Simulation summary

Ge-doped AlAs (F-43m, 6.8×10²⁰ cm⁻³, 3.12% of As sites substituted), neutral dopants arranged periodically, fixed undoped r2SCAN cell, without spin-orbit interaction
functional: LAK on r2SCAN geometries
remark: not checked against measurements
Fermi energy below the valence band edge for jellium doping of the pure host to the same hole density: 0.146 eV

intermetallic Ru2Al3 in I4/mmm, titanium diffusing by the vacancy mechanism, substitutional on the Ru site, paired with a Ru vacancy, chemical potentials limited by the elemental phases or spontaneous vacancy formation, competing compounds neglected
functional: DFT (r2SCAN)
remark: this method missed its lab check; a structure wasn't relaxed in its final electronic state; an upper bound; diffusion in real samples may be far faster
activation energy of diffusion with equilibrium vacancies, Ru-rich: 5.74 eV
activation energy of diffusion with equilibrium vacancies, Al-rich: 3.83 eV

Si dangling bond (backed by three O) with added O near the interface of SiO2 on Si0.75Ge0.25(110) strained to Si, distance from interface 2 into the amorphous SiO2: 4.3 Å
functional: hybrid DFT (HSE06)
remark: one site in one model
M_tot (spin) for charge state 0: 1 μ_B
distance from the O atom to its nearest bonded neighbor, Si, in the 0 charge state: 1.652 Å
IAO atomic charge of O for the defect in charge state 0: -0.48 e
maximum on-site spin moment from Hirshfeld partitioning, on O, charge state 0: 0.87 μ_B

zinc oxide (ZnO), pair made of a gallium atom occupying a zinc lattice site and a silver atom occupying a zinc lattice site (Ga_Zn–Ag_Zn), charge +1, spin 1/2, about C1 symmetry, nucleus: O with 4 Zn at 1.97 to 2.02 Å, 3.04 Å from the atom with the most spin
functional: PBEsol on HSE06 geometries
¹⁷O isotropic hyperfine coupling constant: -11.5 MHz
electron–nuclear dipolar coupling constant T for ¹⁷O (A∥ = A_iso + 2T): -2.35 MHz
¹⁷O CQ: 0.36 MHz
net spin within the atom's Voronoi cell: 0.017 electrons

alpha-alumina in R-3c, pair made of interstitial hydrogen and a magnesium atom occupying an aluminum lattice site (H_i–Mg_Al), overall spin moment 1 μB when the defect charge is +1, 0 μB when it is 0, metastable arrangement when it is +1
functional: HISS
remark: one charge is never the lowest (negative U); this method missed its lab check
E(1+/0) - E_VBM: 0.76 eV
donor ionization energy (1+/0): 8.69 eV

bond scission step SiCl4* → SiCl3* + Cl* on the Ni/Si-terminated (111) facet of NiSi decorated with Ni adatoms at 7.8 nm⁻², slab area 1.16 × 10⁻¹⁴ cm² per cell
functional: r2SCAN+rVV10//rev-vdW-DF2
remark: the same calculation in rev-vdW-DF2 missed its lab check on clean surfaces' barriers; DFT didn't follow the whole path
reaction barrier measured from the adsorbed reactant: 0.11 eV
apparent activation energy relative to the gas-phase reactant: -1.01 eV

gas-phase oxidative addition Pt(acac)2 + CH3OH → PtH(CH3O)(acac)2, acac: acetylacetonate
functional: ωB97M-V//ωB97X-D3(BJ)
remark: this method missed its lab check on activation energies
singlet TS enthalpy relative to isolated reactants (T = 298 K): 194.7 kJ/mol

amorphous phase of In-Ga-Zn-O with 1:3:2 cation stoichiometry, Zn atom (bonded to 4 O; 2.59 Å from the defect) at an O vacancy (charge 0; the missing O was bonded to 3 Ga; nearest metals Ga at 1.6 Å, Ga at 2.5 Å, Zn at 2.6 Å, Ga at 2.6 Å and Ga at 3.3 Å)
functional: HSE06 on r2SCAN geometries
remark: such values missed their lab check; a learned potential made the glass
C_Q(⁶⁷Zn): 23.1 MHz

missing nitrogen atom with 2 added fluorine atoms near the interface of SiO2 with the polar faces of Al0.25Ga0.75N, depth 1.3 Å in Al0.25Ga0.75N from interface 1 between metal-polar (0001) Al0.25Ga0.75N and SiO2
functional: hybrid DFT (HSE06)
remark: one site in one model; its depth differs with its charge
M_tot (spin) for charge state -1: 0.00 μ_B

amorphous InZnO_x (In/Zn = 1/1), O atom (bonded to 1 In and 3 Zn; 3.87 Å from the defect) at an O vacancy (charge 0; the missing O was bonded to 1 In and 3 Zn; nearest metals In at 1.5 Å, Zn at 1.9 Å, Zn at 2.2 Å, Zn at 2.9 Å and Zn at 3.3 Å)
functional: DFT (r2SCAN)
remark: such values missed their lab check; a learned potential made the glass; the sign means little, as η is near 1
oxygen-17 quadrupolar coupling C_Q: 2.91 MHz
ηQ: 0.92

the reaction cyclo[C(CH3)(O)CHCCCH]* → CH3C(O)CHCCCH* on Rh(100)
functional: rev-vdW-DF2
remark: this method missed its lab check
reaction barrier measured from the adsorbed reactant: 1.12 eV

outward diffusion of O at the Ni-terminated δ-Ni2Si(100) surface, axes b < a < c, the most weakly bound atom of an adsorbed layer of 9.6 O atoms/nm² (5 per cell), with the others left on the surface, from its most stable site up to 2.15 Å deep to that on the surface
functional: r2SCAN+rVV10 on rescaled rev-vdW-DF2 geometries
remark: not checked against measurements; a host atom moved far off its site; metastable, as a structure with a displaced host atom lies lower; magnetic, but relaxed without spin; the highest saddle may be that of a move along the surface; the saddle leads to a state with another adatom moved; not the effective barrier, as the route passes a lower minimum that would trap the atom
ETS − EIS without zero-point energy: 0.04 eV